DFT results

ωB97M-V//ωB97X-D3(BJ) run on gaseous Zn(Me-amd), name: (N,N'-dimethylacetamidinato)zinc finished: Zn 4s component of the MO hosting the attached electron after anion rearrangement = 68 %, N 2p component of the MO hosting the attached electron after anion rearrangement = 15 %, N 2s component of the MO hosting the attached electron after anion rearrangement = 6 %, attached-electron orbital fraction outside the space of occupied free-atom shells at the rearranged anion geometry = 8 %, root-mean-square (RMS) radius of the attached electron's orbital in the structurally rearranged anion = 2.0 Å